Q: What does r2SCAN+rVV10 give for the (100) surface plane of SnFr<sub>2</sub>I<sub>4</sub> (space group I4/mmm, No. 139) (9.2 Å thick) (remark: doubtful: it includes the strain energy of another functional's geometry)?
A: The surface energy σ is 0.14 J m-2.